First-principles data

CaAl<sub>6</sub> (P4/nbm)
functional: r²SCAN
theoretical bandgap: 0.00 eV

Tl<sub>2</sub>ZnGeCl<sub>6</sub> (R-3)
functional: HSE
theoretical bandgap: 2.90 eV

CuAgAuZn (I-4m2)
functional: r²SCAN
theoretical bandgap: 0.00 eV

AgFe<sub>2</sub>Cl<sub>8</sub> (C2/m)
functional: HSE
theoretical bandgap: 1.21 eV

Ba2EuPoO6 (C2/m)
functional: HSE
theoretical bandgap: 0.21 eV

KPbVCl<sub>6</sub> (P312)
functional: r²SCAN+U+rVV10
theoretical bandgap: 1.19 eV

CdZnTeSe (I2<sub>1</sub>2<sub>1</sub>2<sub>1</sub>)
functional: GW (G0W0@r²SCAN)
theoretical bandgap: 1.86 eV

BiSc<sub>3</sub>N<sub>2</sub> (P6<sub>3</sub>/mmc)
functional: HSE
theoretical bandgap: 0.00 eV

CuGePS (R3m)
functional: HSE
theoretical bandgap: 0.64 eV

Ca4Te3Se (Cmmm)
functional: HSE
theoretical bandgap: 2.28 eV

Y<sub>7</sub>Rh<sub>2</sub>Pd<sub>2</sub> (Imm2)
functional: r²SCAN
theoretical bandgap: 0.00 eV

LaAu<sub>3</sub> (P6<sub>3</sub>/mmc)
functional: HSE
theoretical bandgap: 0.00 eV

CaHI2 (C2/m)
functional: r²SCAN+rVV10
theoretical bandgap: 4.30 eV

K<sub>3</sub>PoF (Pm-3m)
functional: r²SCAN+rVV10
theoretical bandgap: 2.50 eV

TbTmO2(OH)2 (Pm)
functional: HSE
remark: 4f levels left out
theoretical bandgap: 5.66 eV

Fr3(B12H12)Br (R-3m)
functional: HSE
theoretical bandgap: 5.66 eV

La<sub>6</sub>Au<sub>2</sub>Zn (Immm)
functional: r²SCAN
theoretical bandgap: 0.00 eV

BiCrCl<sub>6</sub> (C2)
functional: HSE
theoretical bandgap: 3.46 eV

ZrPdAuGa (F-43m)
functional: HSE
theoretical bandgap: 0.00 eV

MgTi<sub>2</sub>Si<sub>4</sub>O<sub>12</sub> (P1)
functional: r²SCAN+U
theoretical bandgap: 1.57 eV

ZnRuTaO<sub>6</sub> (P4<sub>2</sub>nm)
functional: HSE
theoretical bandgap: 2.11 eV

K<sub>2</sub>CuBr<sub>2</sub>Cl<sub>2</sub> (Fmmm)
functional: HSE
theoretical bandgap: 2.38 eV

ZnGaAlSe<sub>4</sub> (I-4)
functional: HSE
theoretical bandgap: 2.52 eV

GaMo4S8 (F-43m)
functional: HSE
theoretical bandgap: 1.00 eV

Ag<sub>8</sub>TeCl<sub>6</sub> (R-3)
functional: r²SCAN
theoretical bandgap: 0.81 eV

CH<sub>3</sub>KN<sub>2</sub>O (Pbca)
functional: HSE
theoretical bandgap: 6.06 eV

TlZnBr<sub>3</sub> (P1)
functional: HSE
theoretical bandgap: 4.47 eV

NiPdPt<sub>2</sub> (P4/mmm)
functional: HSE
theoretical bandgap: 0.00 eV

CuSbBO<sub>5</sub> (C2/c)
functional: HSE
theoretical bandgap: 3.61 eV

SrMg2Bi2 (C2/m)
functional: r²SCAN+rVV10
theoretical bandgap: 0.37 eV

β-MnS (F-43m)
functional: HSE
theoretical bandgap: 3.36 eV

NaPbCrCl<sub>6</sub> (P-31c)
functional: r²SCAN+U+rVV10
theoretical bandgap: 2.28 eV